First-principles data

Crystal, Symmetry, Theory, Result
Y2GeBr2, #166, PET-OMat-S+D3(BJ) (machine-learned potential), elastic constant C44 10.35 GPa; polycrystalline Poisson's ratio ν (Hill average) 0.257
Au2Ag3In, #187, hybrid DFT (HSE06), DOS within ~0.2 eV of E_F 0.214 states/eV per atom
Zn2Ge2Bi3As, C2, DFT-PBEsol, calculated E_g 0.0 eV
Ba2MgCu, R3m, MACE-MPA-0 (machine-learned potential), heat of formation 0.0 eV per atom